- Ge(001)-(2×1) surface terminated with chlorine except at the reaction site, band of the antisymmetric deformation of SiH3 bonded to Ge (2 modes per cell) at the reacting site after the step SiH4(g) → SiH3* + H* (at the two atoms of one dimer (bare Ge and bare Ge)), 2.6 nm² surface cell: DFT-PBEsol (remark: not checked against measurements; the product may have lower forms; rough, from few k-points) infrared band strength per cell, summed over the two in-plane axes 120 km/mol
- bare Ru(0001), band of the symmetric Mo-O stretch of O bonded to Mo and Ru (one mode per cell) at the reacting site before the step MoO2Cl* → MoO2* + Cl* (earlier: MoO2Cl2 dissociates at its bond to Cl), 1.0 nm² cell: rev-vdW-DF2 (remark: not checked against measurements) IR intensity per cell with the field normal to the surface 1.0 km/mol
- aminated monoclinic HfO2(001) with 3.8 bridging NH2 and 3.8 bridging OH per nm², band of the O-H stretch of hydrogen-bonded OH bonded to two Hf (the higher in wavenumber of 2 such; one mode per cell) at the reacting site after the step N-H* + HfCl4 → N-HfCl3* + HCl, 1.1 nm² surface cell: DFT-PBEsol (remark: not checked against measurements; the product may have lower forms) IR intensity per cell with the field normal to the surface 0.7 km/mol
- hydroxylated bixbyite In2O3(111) surface with 3.4 bridging OH/nm², band of the In-O stretch of OH bonded to Hf and In (mixed with the symmetric In-O stretch of OH bonded to three In; one mode per cell) at the reacting site after the step O-H* + HfCl4 → O-HfCl3* + HCl, 1.8 nm² surface cell: DFT-PBEsol (remark: not checked against measurements; the product may have lower forms; less sure, as it couples to atoms that were held) IR intensity per cell with the field normal to the surface 17 km/mol
- clean Mo(110), band of the bend of CH bonded to two C and Ru (mixed with the C-C stretch of CH bonded to two C and Ru; the 3rd highest in wavenumber of 6 such; 2 modes per cell) at the reacting site after the step RuCp2 → Ru(C5H5)* + C5H5*, 1.1 nm² surface cell: rev-vdW-DF2 (remark: not checked against measurements; the product may have lower forms) IR intensity per cell with the field normal to the surface 0.2 km/mol
- amorphous SiO2 with 4.1 OH/nm², band of the antisymmetric deformation of CH3 bonded to C (2 modes per cell) at the reacting site after the step O-H* + SiMe3(OEt) → O-SiMe2(OEt)* + CH4, 1.5 nm² surface cell: DFT-PBEsol (remark: not checked against measurements; one small patch, and a learned potential made the glass; the product may have lower forms; rough, from few k-points) infrared band strength per cell, summed over the two in-plane axes 5.6 km/mol
- hydroxylated α-Al2O3(0001), with 15.3 bridging OH per nm², band of the Si-O stretch of O bonded to two Al and Si (mixed with the bend of OH bonded to two Al; skeletal bend at Si bonded to three C and O; one mode per cell) at the reacting site before the step O-SiMe3* + Al2Me6 → O-Al2Me5* + SiMe4 (earlier: SiMe3(NMe2) binds at O-H and loses NMe2 as HNMe2), 1.4 nm² cell: DFT-PBEsol (remark: not checked against measurements) IR intensity per cell with the field normal to the surface 91 km/mol
- clean Si(001)-(2×1) surface, band of the rock of PH2 bonded to Si (one mode per cell) at the reacting site after the step PH3(g) → PH2* + H* (at the two atoms of one dimer (bare Si and bare C)), 2.4 nm² surface cell: r²SCAN+rVV10 (remark: not checked against measurements; the product may have lower forms) IR intensity per cell with the field normal to the surface 0.2 km/mol